KSeO2F (space group P21/m), -0.8% uniaxial strain along [100] by GW (G0W0@r²SCAN) -> calculated smallest direct gap 7.129 eV
SrHfNiAs2 (space group I-4m2) by vdW-DF2 -> volume 23.6 Å³/atom
YCuIn3 (space group Fmm2) by HISS+SOC -> calculated band gap 0.00 eV
Ta3Rh5 (space group Cmmm), (001)-plane biaxial strain: -1.6% by BEEF-vdW -> volume 15.5 Å³/atom
TiCrRu6 (space group P4/mmm) by WC -> density of states within about 0.4 eV of the Fermi level 1.111 states/eV per atom
MgZn3Te4 (space group P-43m) by PET-OMat-S (machine-learned potential) -> highest zone-centre vibration of the computed cell 263.7 cm⁻¹
ZnSnP2 (space group P-4m2), -0.8% biaxial strain in the (001) plane by HSE06 -> calculated smallest direct gap 1.455 eV; vs measured: ZnSnP2 (chalcopyrite, I-42d): band gap = 1.45 eV (300 K, direct, undoped)
CdZn2HgSeTe3 (space group Cm) by PBEsol -> transverse speed of sound in a polycrystal 1.700 km/s, elastic Debye temperature 183.7 K
NbAl3 (space group P4/mmm) by HISS -> calculated band gap 0.00 eV; vs measured: NbAl3 (phase not stated): band gap = 0 eV (metallic, no gap)
TiTaW2Si2 (space group Fmm2) by r²SCAN+SOC -> density of states within about 0.2 eV of the Fermi level 0.700 states/eV per atom
NbBSe (space group R-3m), +1.5% strain applied along the [1-100] axis by HSE06+D3(BJ) -> calculated band gap 0.00 eV
VMo2 (space group I4/mmm) by r2SCAN -> lowest optical phonon at the zone centre (negative if imaginary) 204.1 cm⁻¹